{"compound": "InCuS2", "space_group": "Pna2_1, orthorhombic", "system": "(110)-oriented surface, CuS termination above S", "method": "r2SCAN", "outer atoms move out from slab middle (Cu) [Å]": -0.66, "outer atoms move out from slab middle (S) [Å]": 0.33}
{"compound": "Bi3SbO7", "space_group": "P-1, triclinic", "system": "neutral oxygen monovacancy, 2i site at (0.27, 0.05, 0.94), O-rich conditions", "method": "r2SCAN", "unrelaxed formation energy [eV]": 3.71, "change of net moment [μB]": 0.0}
{"compound": "TaScO4", "space_group": "Pnc2, orthorhombic", "system": "neutral tantalum monovacancy, μ_Ta at the Ta-rich limit", "method": "r2SCAN", "formation energy [eV]": 16.3}
{"compound": "orthorhombic Ta2ZnO6", "system": "tantalum antisite on the zinc site, defect formation energy minimized over growth conditions", "method": "r2SCAN with HSE06 band edges", "remark": "further charges may be stable", "formation energy with Fermi level in mid gap [eV]": -3.61}
{"compound": "Bi2Ag4O5", "space_group": "Pnna, orthorhombic", "system": "(100)-oriented surface, O termination above Ag", "method": "r2SCAN", "surface energy [J/m²]": 0.5}
{"compound": "Sc3LiBr8", "space_group": "R-3m, rhombohedral", "method": "r2SCAN+rVV10", "exfoliation energy [meV/Å²]": 12.7, "exfoliation energy [meV/atom]": 53, "exfoliation energy from a better stacking [meV/Å²]": 13.0, "layer states at Fermi level [per eV per atom]": 0.24}
{"compound": "TaSmNaKO5", "space_group": "P4/nmm, tetragonal", "system": "erbium incorporated on the sodium sublattice", "method": "HSE06", "remark": "further charges may be stable; 4f levels left out", "transition level above valence band (+2/+1) [eV]": 4.26, "transition level below conduction band (+2/+1) [eV]": 0.82, "transition level above valence band (+1/0) [eV]": 4.61, "transition level below conduction band (+1/0) [eV]": 0.46}
{"compound": "Ti5S8", "space_group": "C2/m, monoclinic", "system": "(11-1)-oriented surface, 2 S termination above 2 Ti", "method": "r2SCAN", "surface energy [J/m²]": 0.4}